Calculated properties

Ga3AlAs2Sb2 [No. 8]; r²SCAN; volume: 26 Å³/atom
wolframite-type scandium niobate; WC; volume: 12 Å³/atom